{"formula": "an interstitial O2 molecule in amorphous InGaZnO4 of low density (5.53 g/cm³)", "case": "mean over sites beside voids", "xc": "DD-PBE0 + transition-state theory with r2SCAN prefactors", "remark": "a learned potential made the glass; not checked against measurements; it may sooner change its charge at most sites; a lower hop is often missed; one hop doesn't show how mobile it is", "log₁₀(k/s⁻¹) of the lowest-barrier O2 migration hop at 100 °C, q = 0": -10.8, "log₁₀(k/s⁻¹) of the lowest-barrier O2 migration hop at 250 °C, q = 0": -4.5, "log₁₀(k/s⁻¹) of the lowest-barrier O2 migration hop at 400 °C, q = 0": -1.1}
{"formula": "interstitial molecular N2 in amorphous gallium zinc oxide (Ga:Zn = 2:1)", "case": "mean over sites beside voids", "xc": "HSE06 + transition-state theory with r2SCAN prefactors", "remark": "a learned potential made the glass; not checked against measurements; a lower hop is often missed; one hop doesn't show how mobile it is", "log₁₀(k/s⁻¹) of the lowest-barrier N2 migration hop at 100 °C, q = 0": -6.9, "log₁₀(k/s⁻¹) of the lowest-barrier N2 migration hop at 250 °C, q = 0": -1.4, "log₁₀(k/s⁻¹) of the lowest-barrier N2 migration hop at 400 °C, q = 0": 1.6}
{"formula": "interstitial O in amorphous Ga-Zn oxide (Ga:Zn = 1:5)", "case": "mean over sites", "xc": "r2SCAN + transition-state theory", "remark": "a learned potential made the glass; not checked against measurements; it may sooner change its charge at some sites; a lower hop is often missed", "log10 of the excess oxide-ion jump frequency per second via the lowest-barrier path, q = -2, at 100 °C": 3.7, "log10 of the excess oxide-ion jump frequency per second via the lowest-barrier path, q = -2, at 250 °C": 6.4, "log10 of the excess oxide-ion jump frequency per second via the lowest-barrier path, q = -2, at 400 °C": 8.0}
{"formula": "an interstitial N2 molecule in amorphous In-Zn oxide (In:Zn = 1:3)", "case": "mean over sites beside voids", "xc": "HSE06 (relaxed in HSE06) + transition-state theory with r2SCAN prefactors", "remark": "a learned potential made the glass; not checked against measurements; a lower hop is often missed; one hop doesn't show how mobile it is", "log₁₀(k/s⁻¹) of the lowest-barrier N2 migration hop at 100 °C, q = 0": -6.7, "log₁₀(k/s⁻¹) of the lowest-barrier N2 migration hop at 250 °C, q = 0": -1.0, "log₁₀(k/s⁻¹) of the lowest-barrier N2 migration hop at 400 °C, q = 0": 2.1}
{"formula": "vacant O site in amorphous In–Ga–Zn oxide (In:Ga:Zn = 1:3:2)", "case": "averaged over sites", "xc": "HISS + transition-state theory with r2SCAN prefactors", "remark": "a learned potential made the glass; not checked against measurements; in r2SCAN it would probably ionise first at some sites; a larger cell would probably lower r2SCAN's barrier at some sites", "log10 of the vacancy hop rate (s⁻¹), lowest-barrier hop, charge state 0, 100 °C": -7.8, "log10 of the vacancy hop rate (s⁻¹), lowest-barrier hop, charge state 0, 250 °C": -1.6, "log10 of the vacancy hop rate (s⁻¹), lowest-barrier hop, charge state 0, 400 °C": 1.8}
{"formula": "vacant O site in amorphous Al–Sn–Zn oxide (Al:Sn:Zn = 1:2:4)", "case": "averaged over sites", "xc": "HSE06 + transition-state theory with r2SCAN prefactors", "remark": "a learned potential made the glass; not checked against measurements", "log10 of the vacancy hop rate (s⁻¹), lowest-barrier hop, charge state +2, 100 °C": 4.3, "log10 of the vacancy hop rate (s⁻¹), lowest-barrier hop, charge state +2, 250 °C": 6.8, "log10 of the vacancy hop rate (s⁻¹), lowest-barrier hop, charge state +2, 400 °C": 8.2}
{"formula": "interstitial Cl in amorphous In-Ga-Zn oxide (In:Ga:Zn = 2:3:1)", "case": "mean over sites", "xc": "HSE06 + transition-state theory with r2SCAN prefactors", "remark": "a learned potential made the glass; not checked against measurements; a lower hop is often missed; one hop doesn't show how mobile it is", "log10 k_hop for Cl relocating by its lowest-barrier hop, k in s⁻¹, q = -1, 100 °C": -2.4, "log10 k_hop for Cl relocating by its lowest-barrier hop, k in s⁻¹, q = -1, 250 °C": 2.0, "log10 k_hop for Cl relocating by its lowest-barrier hop, k in s⁻¹, q = -1, 400 °C": 4.4}
{"formula": "O interstitial in amorphous In-Ga-O (In:Ga = 1:2)", "case": "averaged over sites", "xc": "HSE06 (relaxed in HSE06) + transition-state theory with r2SCAN prefactors", "remark": "a learned potential made the glass; not checked against measurements; it may sooner change its charge at some sites; a lower hop is often missed", "log10 of the excess oxide-ion jump frequency per second via the lowest-barrier path, q = -2, at 100 °C": -1.0, "log10 of the excess oxide-ion jump frequency per second via the lowest-barrier path, q = -2, at 250 °C": 3.1, "log10 of the excess oxide-ion jump frequency per second via the lowest-barrier path, q = -2, at 400 °C": 5.4}
{"formula": "F dopant at the O site of amorphous Ga-Zn-O with cation ratio Ga:Zn = 1:2", "case": "averaged over sites", "xc": "HSE06 (relaxed in HSE06) + transition-state theory with r2SCAN prefactors", "remark": "a learned potential made the glass; not checked against measurements; a lower hop is often missed; one hop doesn't show how mobile it is", "log10 k_hop for F relocating by its lowest-barrier hop, k in s⁻¹, q = +1, 100 °C": -10.1, "log10 k_hop for F relocating by its lowest-barrier hop, k in s⁻¹, q = +1, 250 °C": -3.4, "log10 k_hop for F relocating by its lowest-barrier hop, k in s⁻¹, q = +1, 400 °C": 0.3}
{"formula": "F on O's site in amorphous In-Zn oxide (In:Zn = 1:1)", "case": "mean over sites", "xc": "HISS + transition-state theory with r2SCAN prefactors", "remark": "a learned potential made the glass; not checked against measurements; a lower hop is often missed; one hop doesn't show how mobile it is", "log10 k_hop for F relocating by its lowest-barrier hop, k in s⁻¹, q = +1, 100 °C": -12.4, "log10 k_hop for F relocating by its lowest-barrier hop, k in s⁻¹, q = +1, 250 °C": -5.1, "log10 k_hop for F relocating by its lowest-barrier hop, k in s⁻¹, q = +1, 400 °C": -1.0}
{"formula": "H_O in a-InGaO (In:Ga = 2:1)", "case": "averaged over sites", "xc": "HISS + transition-state theory with r2SCAN prefactors", "remark": "a learned potential made the glass; not checked against measurements; in r2SCAN it would probably ionise first at some sites", "log₁₀ Γ (Γ in s⁻¹), minimum-barrier hop from metal-bonded H to hydroxyl, charge +1, T = 100 °C": -4.9, "log₁₀ Γ (Γ in s⁻¹), minimum-barrier hop from metal-bonded H to hydroxyl, charge +1, T = 250 °C": 0.2, "log₁₀ Γ (Γ in s⁻¹), minimum-barrier hop from metal-bonded H to hydroxyl, charge +1, T = 400 °C": 3.2}
{"formula": "H interstitial in amorphous Sn-Zn-O (Sn:Zn = 1:1)", "case": "averaged over sites", "xc": "r2SCAN + transition-state theory", "remark": "a learned potential made the glass; not checked against measurements", "log10 proton hopping rate [s⁻¹], lowest-E_a jump to a neighboring O, charge +1, 100 °C": 5.7, "log10 proton hopping rate [s⁻¹], lowest-E_a jump to a neighboring O, charge +1, 250 °C": 7.8, "log10 proton hopping rate [s⁻¹], lowest-E_a jump to a neighboring O, charge +1, 400 °C": 9.0}